1. ZrHfO₄ in Pc, Al substituting for Zr (Al_{Zr}), polar orthorhombic phase, Hf and Zr in alternate (001) planes, charge 0, spin 1/2, about C1 symmetry, nucleus: Zr with 7 O at 2.04 to 2.29 Å, 3.68 Å from the atom with the most spin: HSE06 (remark: a lower, rearranged state exists; the isotropic part lacks core polarization) axial ⁹¹Zr hyperfine coupling b (A∥ = a + 2b) 0.14 MHz
2. Si, Zr interstitial (Zrᵢ), charge 0, spin 1, about C3v symmetry, nucleus: Zr with 10 Si at 2.48 to 2.83 Å, part of the defect and with the most spin: PBEsol on HSE06 geometries (remark: hardly checked against measurements for such a metal; the ground state is unsure; not fully relaxed; the orbital term is left out, and may be large; the isotropic part lacks core polarization) axial ⁹¹Zr hyperfine coupling b (A∥ = a + 2b) 2.24 MHz
3. monoclinic ZrO₂, H–H complex (Hᵢ–Hᵢ), charge -1, spin 1/2, about C1 symmetry, nucleus: Zr with 7 O at 2.04 to 2.31 Å, 4.01 Å from the atom with the most spin: r2SCAN on HSE06 geometries (remark: hardly checked against measurements for such a metal; this charge is never the stable one; the orbital term is left out, and may be large; the isotropic part lacks core polarization; in a test radical the isotropic part was over 25% off the all-electron value) axial ⁹¹Zr hyperfine coupling b (A∥ = a + 2b) 0.85 MHz
4. zircon-type ZrSiO₄, Zr-site vacancy (V_{Zr}), charge +1, spin 1/2, about C1 symmetry, nucleus: Zr with 8 O at 2.09 to 2.30 Å, 4.21 Å from the atom with the most spin: DD-PBE0 on HSE06 geometries (remark: the state is in doubt; the isotropic part lacks core polarization) axial ⁹¹Zr hyperfine coupling b (A∥ = a + 2b) -0.14 MHz
5. α-quartz SiO₂ in P3₂21, Zr–O complex (Zr_{Si}–Oᵢ), charge +2, spin 1, about C1 symmetry, nucleus: Zr with 5 O at 1.89 to 2.36 Å, part of the defect, 3.45 Å from the atom with the most spin: PBEsol on HSE06 geometries (remark: the isotropic part lacks core polarization) axial ⁹¹Zr hyperfine coupling b (A∥ = a + 2b) -0.07 MHz